{"compound": "In₆Ga₂Bi", "space_group": "C2/m", "method": "PBEsol", "shortest interatomic contact [Å]": 3.041}
{"compound": "MoCoGe", "space_group": "Pnma", "system": "(0 0 1) facet, 3.5 Å film", "method": "r2SCAN+rVV10", "remark": "doubtful", "average DOS within approximately ±0.2 eV of the Fermi level [states/eV per atom]": 0.676}
{"compound": "ZrNbSb", "space_group": "Pnma", "system": "neutral Sb vacancy, 24-atom cell, from the pure elements", "method": "r2SCAN+D3(BJ)-ATM+SOC", "remark": "doubtful: it includes the strain energy of another functional's geometry", "formation enthalpy [eV]": 4.4}
{"compound": "Ir₄Al₃Sn₃", "space_group": "P2/m", "method": "r2SCAN", "volume [A^3/atom]": 18}
{"compound": "Mg4LaIr2", "space_group": "P42/mnm", "system": "(100) surface, 8.4 Å film", "method": "PBEsol", "vacuum work function [eV]": 3.7}
{"compound": "Co₂₃B₆", "space_group": "Fm3̄m", "method": "LDA", "average DOS within approximately ±0.4 eV of the Fermi level [states/eV per atom]": 1.180, "spin polarization ratio near the Fermi energy [%]": -47.78, "largest atomic spin magnetic moment [μB]": 1.854}
{"compound": "plutonium ditelluride", "space_group": "P4/nmm", "system": "(1 0 1) facet, 7.8 Å film", "method": "PET-OMat-S (machine-learned potential)", "specific surface energy [J/m2]": 0.5}
{"compound": "chromium thiochloride", "space_group": "Pmmn", "system": "two-dimensional structure, 2 layers", "method": "LDA+U", "ionization potential (IP) [eV]": 6.9}
{"compound": "Ag₂TeCl₆", "space_group": "R3̄", "method": "rev-vdW-DF2", "remark": "doubtful", "hole eff. mass (directional harmonic avg.) [m_e]": 1.824}
{"compound": "WMo₃S₂Se₆", "space_group": "Pm", "system": "Ta at the Mo position (site 2 of 3), 1 in 6", "method": "mBEEF", "remark": "doubtful: it includes the strain energy of another functional's geometry", "energy of substitution [eV]": -0.1}
{"compound": "MgCu₂SiSe₄", "space_group": "Pmn2₁", "system": "Sb at the Se position (site 1 of 3), 1 in 16", "method": "r2SCAN+rVV10", "calculated largest energy gap near the Fermi level [eV]": 0.793, "calculated E_gap (HOMO-LUMO) [eV]": 0.000}
{"compound": "BaY3Ru", "system": "(001) film, about 13 Å thick (on the ordered crystal's own axes), with La for the outermost Ba", "method": "HSE06", "calculated band gap Eg [eV]": 0.0}
{"compound": "MgHfNiZn", "space_group": "F-43m", "system": "(110) surface, 8.9 Å film", "method": "HISS+SOC", "calculated band gap Eg [eV]": 0.0}
{"compound": "HfRhAs", "space_group": "Pnma", "method": "optB86b-vdW", "remark": "doubtful", "average DOS within approximately ±0.4 eV of the Fermi level [states/eV per atom]": 0.254}
{"compound": "Rh₂In₂Sn", "space_group": "P4/mbm", "system": "(1 0 0) facet, 7.1 Å film", "method": "PBEsol", "vacuum work function [eV]": 4.5}
{"compound": "MgZnSiO₄", "space_group": "P2/m", "method": "HSE06", "calculated band gap Eg [eV]": 5.4}